PBE+D3(BJ) run on 1T-SnSe2 (P-3m1), +2.25% uniaxial strain along [11-20], other dimensions held finished: ΔE vs. the undeformed cell = 3.861 meV per atom, uniaxial normal stress (compression negative) = 2.119 GPa
PBE+D3(BJ) run on 1T-PtSSe, +1.6% biaxial strain in the (0001) plane finished: ΔE vs. the undeformed cell = 6.270 meV per atom, average in-plane stress (tensile positive) = 3.435 GPa
r²SCAN run on F3La2Lu2N3 (Pm), +2% biaxial strain in the (001) plane finished: ΔE vs. the undeformed cell = 5.883 meV per atom, average in-plane stress (tensile positive) = 3.181 GPa
LDA+U run on cuprite dicopper oxide, -0.75% uniaxial strain along [001] finished: ΔE vs. the undeformed cell = 0.019 meV per atom, uniaxial normal stress (compression negative) = -0.082 GPa
GGA-PBEsol run on rutile titania, +1.5% biaxial strain in the (001) plane, other dimensions held finished: ΔE vs. the undeformed cell = 5.842 meV per atom, average in-plane stress (tensile positive) = 6.489 GPa
r²SCAN run on GeSb2Te4 (GST124), atomically thin sheet, +1% uniaxial strain in its plane, at right angles to a shortest lattice vector finished: ΔE vs. the undeformed cell = 0.526 meV per atom, uniaxial stress (tension positive) = 0.854 N/m
r2SCAN+SOC run on AlInNSb (P3m1), +2% uniaxial strain along [0001] (remark: doubtful) finished: ΔE vs. the undeformed cell = 3.727 meV per atom
SevenNet-l3i5 (machine-learned potential) run on CaO6Ru2Sr (I-42m), -1.5% uniaxial strain along [100] finished: ΔE vs. the undeformed cell = 1.136 meV per atom, uniaxial normal stress (compression negative) = -2.000 GPa
PET-MAD-S 1.6 (machine-learned potential) run on ordered Sn0.25Si0.75O2 (Pmm2), +2% uniaxial strain along [001], other dimensions held finished: ΔE vs. the undeformed cell = 6.643 meV per atom, uniaxial normal stress (compression negative) = 11.81 GPa
PET-OMat-S (machine-learned potential) run on LaCrGe3 (P63/mmc), +3% biaxial strain in the (11-20) plane, other dimensions held finished: ΔE vs. the undeformed cell = 19.27 meV per atom, average in-plane stress (tensile positive) = 4.904 GPa
PET-MAD-S 1.6 (machine-learned potential) run on Ge2N2O (Imm2), +3% uniaxial strain along [010], other dimensions held finished: ΔE vs. the undeformed cell = 6.876 meV per atom, uniaxial normal stress (compression negative) = 5.364 GPa
MACE-MPA-0 (machine-learned potential) run on ordered Hf0.75Ti0.25O2 (P2/m), -0.5% biaxial strain in the (100) plane finished: ΔE vs. the undeformed cell = 0.566 meV per atom, average in-plane stress (tensile positive) = -1.484 GPa
MACE-MPA-0 (machine-learned potential) run on Ge3NiPt5Si (Amm2), -3% uniaxial strain along [100], other dimensions held finished: ΔE vs. the undeformed cell = 15.40 meV per atom, uniaxial normal stress (compression negative) = -11.10 GPa
MACE-MPA-0 (machine-learned potential) run on Cu2GeLi4Sb (P-4m2), +3.6% biaxial strain in the (100) plane, other dimensions held finished: ΔE vs. the undeformed cell = 15.56 meV per atom, average in-plane stress (tensile positive) = 4.278 GPa
GGA-PBE run on BaGaLaO4 (I4mm), +3% uniaxial strain along [001] finished: ΔE vs. the undeformed cell = -0.647 meV per atom
MACE-MPA-0 (machine-learned potential) run on Ca3In (Fm-3m), -1% biaxial strain in the (001) plane finished: ΔE vs. the undeformed cell = 0.423 meV per atom, average in-plane stress (tensile positive) = -0.209 GPa
PET-OMat-S (machine-learned potential) run on C7Si6Sn (R3m), +3% uniaxial strain along [1-100] finished: ΔE vs. the undeformed cell = 11.88 meV per atom, uniaxial normal stress (compression negative) = 11.12 GPa
PET-MAD-S 1.6 (machine-learned potential) run on Ge2HfO8Zr (I-4), +1% uniaxial strain along [110] finished: ΔE vs. the undeformed cell = 0.978 meV per atom, uniaxial normal stress (compression negative) = 2.949 GPa
GGA-PBE run on TaNbN2 (P-6), -1.5% biaxial strain in the (0001) plane, other dimensions held finished: ΔE vs. the undeformed cell = 11.96 meV per atom, average in-plane stress (tensile positive) = -11.36 GPa
GFN1-xTB (tight binding) run on AlGa5N6 (Cm), +1.2% biaxial strain in the (001) plane finished: ΔE vs. the undeformed cell = 2.418 meV per atom, average in-plane stress (tensile positive) = 2.465 GPa
PET-OMat-S (machine-learned potential) run on BeZn3Te4 (P3m1), +3.6% shear strain between [1-100] and [0001] finished: ΔE vs. the undeformed cell = 2.270 meV per atom, shearing stress = 0.732 GPa
GGA-PBEsol run on A15 Nb3Sb, +1.6% uniaxial strain along [001] finished: ΔE vs. the undeformed cell = 3.769 meV per atom, uniaxial normal stress (compression negative) = 4.422 GPa
WC run on zinc-blende gallium(III) arsenide, -3% uniaxial strain along [001], other dimensions held finished: ΔE vs. the undeformed cell = 7.154 meV per atom, uniaxial normal stress (compression negative) = -3.331 GPa
GGA-PBE run on Zn3S2Se (C222), +2.4% uniaxial strain along [010] finished: ΔE vs. the undeformed cell = 2.614 meV per atom, uniaxial normal stress (compression negative) = 2.166 GPa